First-principles data

r²SCAN run on LaAg2Bi2 (P4/nmm) finished: cell volume per atom = 27.7 Å^3/atom
r²SCAN run on Dy4Sb3Se (Cmmm) finished: cell volume per atom = 28.1 Å^3/atom
r²SCAN run on Bi2Si3O9 (P63/m) finished: cell volume per atom = 13.8 Å^3/atom
r²SCAN run on full-Heusler Co2FeGe finished: cell volume per atom = 11.6 Å^3/atom
r2SCAN+rVV10 run on Cd2ZnSe2S (Cmc21) finished: cell volume per atom = 25.0 Å^3/atom
r2SCAN+rVV10 run on Bi4GeSe4 (P-3m1) finished: cell volume per atom = 28.8 Å^3/atom
r²SCAN run on LaSbO4 (Cmc21), no spin finished: cell volume per atom = 13.6 Å^3/atom
r²SCAN run on TaVGeC (P-3m1) finished: cell volume per atom = 13.0 Å^3/atom
r2SCAN+U run on VMo2O6 (P42/mnm) finished: cell volume per atom = 11.0 Å^3/atom
r²SCAN run on ordered Hg0.2Cd0.8Te (I-4) finished: cell volume per atom = 35.2 Å^3/atom
r2SCAN+rVV10 run on Y2InSe (R-3m) finished: cell volume per atom = 26.3 Å^3/atom
r²SCAN run on TiNbC2 (R-3m) finished: cell volume per atom = 10.7 Å^3/atom
r²SCAN run on Zr3Mn8Zn (P3m1) finished: cell volume per atom = 16.0 Å^3/atom
r²SCAN run on ordered Hf0.25Ti0.75N (Pm-3m) finished: cell volume per atom = 10.1 Å^3/atom
r2SCAN+D4 run on silicon monotelluride (SiTe) (Cmc2_1) finished: cell volume per atom = 29.0 Å^3/atom
r2SCAN+rVV10 run on Cs2Mg3SnP4 (Ibam) finished: cell volume per atom = 27.7 Å^3/atom
r2SCAN+rVV10 run on CaScBi (I4/mmm), non-spin-polarized finished: cell volume per atom = 28.5 Å^3/atom
r²SCAN run on VCoSn4 (I422) finished: cell volume per atom = 19.8 Å^3/atom
HSE06 run on Sr2CrZrO6 (I4/m) finished: cell volume per atom = 12.4 Å^3/atom
HSE06 run on La8Ti8NbSb7O48 (P312) finished: cell volume per atom = 13.5 Å^3/atom
r²SCAN run on Ca8NiCoNb8O24 (P-1), non-spin-polarized finished: cell volume per atom = 12.0 Å^3/atom
r²SCAN run on MgRh3B2 (P6/mmm) finished: cell volume per atom = 12.5 Å^3/atom
r²SCAN run on Mg16Nb31VO96 (P1) finished: cell volume per atom = 11.3 Å^3/atom
r²SCAN run on Sr2FeO3 (Immm) finished: cell volume per atom = 14.9 Å^3/atom
r²SCAN run on Ti7S12 (P-1) finished: cell volume per atom = 18.6 Å^3/atom
r2SCAN+rVV10 run on Sc2GeSe (I4_1/amd) finished: cell volume per atom = 20.5 Å^3/atom
r²SCAN run on TiNbB2 (Amm2) finished: cell volume per atom = 11.0 Å^3/atom
r²SCAN run on NpPd2Si2 (I4/mmm) finished: cell volume per atom = 17.4 Å^3/atom
HSE06 run on Ag2MgSiS4 (I-4) finished: cell volume per atom = 21.8 Å^3/atom
r²SCAN run on InAl35As36 (P-3m1), non-spin-polarized finished: cell volume per atom = 18.2 Å^3/atom
r²SCAN run on SrLaPt2P2 (P63/mmc) finished: cell volume per atom = 21.6 Å^3/atom
r²SCAN run on Ni7Zn (Fm-3m) finished: cell volume per atom = 10.8 Å^3/atom